DFT results

With RPBE ΔSCF on r²SCAN+rVV10 geometries, we obtain for a C atom (in C3H3N2; bonded to H, C and N; one of 2 alike) of reacted imidazole (split into C3H3N2 (on Mo) and H (on Mo)) on (110) surface of molybdenum with a 2×1 superstructure of oxygen in threefold hollows at half-monolayer coverage (adsorbed at a surface density of 0.89 × 10¹⁴ per cm²) (remark: not checked against measurements; other products may be lower) a core-level C 1s binding-energy shift (relative to C bonded to H, C and N in gaseous imidazole, 1.37 and 1.37 Å from its heavy neighbours, after adding the adsorbate-free surface's work function) of -0.71 eV.
With CCSD(T)//ωB97X-D3(BJ), we obtain for the gas-phase dissociative ionization e⁻ + GaHMe → GaMe + H⁺ + 2 e⁻ (remark: not checked against measurements) a thermochemical threshold energy at 0 K of 15.16 eV.
Calculations on an N atom (bonded to 2 C, and to Ru of the surface) of intact adsorbed imidazole on 0.25 ML O(hcp)/Ru(0001)-(2×2) (adsorbed at a surface density of 0.99 × 10¹⁴ per cm²) with RPBE ΔSCF on r²SCAN+rVV10 geometries (remark: not checked against measurements) yield a core-level N 1s binding-energy shift (relative to N bonded to 2 C in gaseous imidazole, after adding the adsorbate-free surface's work function) of 0.22 eV.
With rev-vdW-DF2, we obtain for SiFI2(a) → SiI2(a) + F(a) on the (110) face of CsCl-prototype RuSi terminated by both Ru and Si a F-Si distance in the transition state (breaking bond) of 2.60 Å, a magnitude of the transition state's imaginary frequency (rigid slab) of 18 cm-1, a net Bader charge on the adsorbate in the transition state of -0.47 e and a zero-point correction to the forward barrier of -0.02 eV.
With PBE0-D3(BJ), we obtain for the gas-phase reaction As(OiPr)3 → As(OiPr)2 + OiPr (remark: not checked against measurements) a bond dissociation enthalpy at 298 K of 314.7 kJ/mol and a reaction entropy at 298 K and 1 bar of 197 J/(mol K).
With ωB97M-V/SMD//B3LYP-D4 with 12 explicit outer waters, we obtain for the aqueous equilibrium [Ag(H2O)4]⁺ + C2H4NO2⁻ ⇌ [Ag(C2H4NO2)(H2O)2] + 2 H2O (ligand, in any protonation state: glycinate) (remark: this method missed its lab check; the method's mean absolute error on like measurements is 1.8 log units) a log10 of the binding constant at 25 °C of 1.6 and a standard Gibbs energy of reaction at 25 °C of -9.2 kJ/mol.
Calculations on a P-on-Ga substitution in As1 Ga1 (total spin moment of 0 μB in the +2 charge state and 1 μB in the +1 charge state) with HISS (remark: such values missed their lab check) yield a relaxation energy (charge +2, from the geometry of charge +1) of 0.22 eV, a Huang Rhys factor (charge +2, from the geometry of charge +1) of 11, an effective phonon energy (charge +2, along the +2/+1 configuration coordinate) of 19 meV, a relaxation energy (charge +1, from the geometry of charge +2) of 0.21 eV, a Huang Rhys factor (charge +1, from the geometry of charge +2) of 11 and an effective phonon energy (charge +1, along the +2/+1 configuration coordinate) of 18 meV.
Calculations on the reaction O-H* + AlMe2(OiPr) → O-AlMe(OiPr)* + CH4 (AlMe2(OiPr) = isopropoxodimethylaluminium) at a full inhibitor layer of bis(dimethylamino)dimethylsilane (bound by SiMe2(NMe2)2 + H* → SiC4H12N* + C2H7N; 2.1 per nm²) on non-crystalline SiO2 with 4.1 surface OH groups per square nanometer (in-plane cell area 1.45 nm², pressure of the gas 10 Pa) with transition-state theory on r²SCAN+rVV10 (remark: not checked against measurements; one patch of a glass that a learned potential made; the slab has a lower form; with estimated vibrations) yield a log10 of the net rate per site in s⁻¹, ignoring competing reactions (150 °C) of -1.8, a log10 of the net rate per site in s⁻¹, ignoring competing reactions (250 °C) of -1.8 and a log10 of the net rate per site in s⁻¹, ignoring competing reactions (350 °C) of -1.9.